PBEsol on rescaled r2SCAN geometries run on added carbon atom in amorphous W2N, in one cell, at the most stable site, with nearby atoms W 2.12, W 2.14, W 2.16, W 2.17, W 2.18, W 2.19 Å away, without zero-point energy (remark: not checked against measurements; a learned potential made the glass) finished: solution energy at the most stable site (per atom, from diamond) = -1.49 eV